| Crystal | Symmetry | Case | Theory | Energy relative to the unstrained structure [meV/atom] | Uniaxial stress (+ tensile, − compressive) [GPa] |
|---|---|---|---|---|---|
| hexagonal LuAuGe | P63mc | +1.5% axial strain in the [11-20] direction | PET-OMat-S (machine-learned potential) | 1.380 | 1.463 |